First-principles data

crystal, system, functional, remark, result
Pt segregated at the Σ9 (221)[1-10] symmetric tilt grain boundary in bcc Mo, one solute per 0.89 nm² of boundary area, RPBE, the same calculation in r2SCAN missed its lab check, "segregation energy at the most stable site, relative to a substitutional site in bulk Mo (negative = favorable segregation) -1.59 eV"
Pd at the Mo(110)/TiN(111) coincidence interface with Ti-terminated TiN, "most open Mo site, solute density 1/0.98 nm⁻², coincidence cell 14:13, twist 0.8°, ε(TiN) = 0.2%, -2.7%", DFT (r2SCAN), "not checked against measurements; an idealized interface, with no sites tried inside the TiN", energy change on moving the solute from a substitutional site in bulk Mo to the segregation site -0.69 eV